DFT results

VWMoSi$_6$ (space group Fmm2), (100) facet, 6.8 Å thick by PBE → mean distance to the nearest neighbour 2.538 Å, distance between the film's outermost nuclei 4.597 Å, shortest distance between two atoms 2.507 Å
Sn2CGe (space group R3m), (11-20) surface, 7.8 Å film by PBEsol → mean distance to the nearest neighbour 2.276 Å, distance between the film's outermost nuclei 7.341 Å, shortest distance between two atoms 2.116 Å
galena (lead(II) sulfide), (001) facet, 8.8 Å thick by PBEsol → mean distance to the nearest neighbour 2.854 Å, distance between the film's outermost nuclei 5.735 Å, shortest distance between two atoms 2.841 Å
LiPt (space group P-6m2), (11-20) surface, 6.9 Å film by PBE → mean distance to the nearest neighbour 2.612 Å, distance between the film's outermost nuclei 6.125 Å, shortest distance between two atoms 2.518 Å
CdZnSSe (space group R3m), (11-20) surface, 4.1 Å film by PBE → mean distance to the nearest neighbour 2.372 Å, distance between the film's outermost nuclei 2.812 Å, shortest distance between two atoms 2.269 Å
fcc calcium (space group Fm$\bar{3}$m), (110) facet, 13.5 Å thick by PBEsol → mean distance to the nearest neighbour 3.788 Å, distance between the film's outermost nuclei 11.40 Å, shortest distance between two atoms 3.769 Å
HfNbN$_2$ (space group P$\bar{3}$m1), (11$\bar{2}$0) facet, 7.5 Å thick by LDA → mean distance to the nearest neighbour 2.104 Å, distance between the film's outermost nuclei 6.071 Å, shortest distance between two atoms 1.994 Å
ScGaO$_3$ (space group R3c), (11$\bar{2}$0) facet, 5.2 Å thick by PBEsol → mean distance to the nearest neighbour 1.927 Å, distance between the film's outermost nuclei 4.351 Å, shortest distance between two atoms 1.833 Å